First-principles data

InGaZnO4 quenched into the amorphous state at 270 K ps⁻¹, In atom (bonded to 5 O; 3.52 Å from the defect) at an O vacancy holding one H (charge +1; as H on metal; the missing O was bonded to 2 In and 1 Ga; nearest metals Ga at 1.9 Å, In at 2.1 Å, In at 2.5 Å, Ga at 3.5 Å and In at 3.5 Å) | r2SCAN (remark: such values missed their lab check, which had only other elements; a learned potential made the glass; the sign means little, as η is near 1) | ¹¹⁵In quadrupolar coupling constant C_Q 180 MHz | electric field gradient asymmetry parameter 0.95